DFT (PBEsol) gives PtInAl2 (#164) a density of 7.552 g/cm³, a mean distance to the nearest neighbour of 2.568 Å, a lattice constant a of 4.149 Å, a lattice constant c of 5.368 Å and a mean distance from the In site to its 8 nearest neighbours of 2.951 Å.